## chlorine interstitial (Cl_i) in low-density amorphous InGaZnO4, density 5.24 g/cc, charge -1, as a chloride ion, with Cl bonded to Zn at 2.47 Å, In at 2.68 Å
r²SCAN results
remark: a learned potential made the glass
maximum harmonic wavenumber ν̃_max of the defect atoms, host held fixed: 236 1/cm
Bader partial charge on that chlorine: -0.71 e

## single N-for-O substitution in an amorphous oxide with cation composition In:Ga:Zn = 1:4:1, charge -1, as a nitride ion, with N bonded to Ga at 1.86 Å, Ga at 1.88 Å, Ga at 1.92 Å
r²SCAN results
remark: a learned potential made the glass
maximum harmonic wavenumber ν̃_max of the defect atoms, host held fixed: 772 1/cm
Bader partial charge on that nitrogen: -1.62 e

## F on O's site in amorphous In-Ga-Zn oxide (In:Ga:Zn = 1:1:2), charge +1, as a fluoride ion, with F bonded to Ga at 1.90 Å, Zn at 2.21 Å, Zn at 2.31 Å
r²SCAN results
remark: a learned potential made the glass
maximum harmonic wavenumber ν̃_max of the defect atoms, host held fixed: 391 1/cm
Bader partial charge on that fluorine: -0.79 e

## Cl on O's site in amorphous In-Ga oxide (In:Ga = 2:1), charge +1, as a chloride ion, with Cl bonded to Ga at 2.25 Å, Ga at 2.30 Å
r²SCAN results
remark: a learned potential made the glass
maximum harmonic wavenumber ν̃_max of the defect atoms, host held fixed: 314 1/cm
Bader partial charge on that chlorine: -0.61 e

## single N-for-O substitution in an amorphous oxide with cation composition In:Ga:Zn = 1:2:1, charge -1, as a nitride ion, with N bonded to Ga at 1.89 Å, Ga at 1.89 Å, Zn at 1.96 Å, In at 2.10 Å
r²SCAN results
remark: a learned potential made the glass
maximum harmonic wavenumber ν̃_max of the defect atoms, host held fixed: 685 1/cm
Bader partial charge on that nitrogen: -1.61 e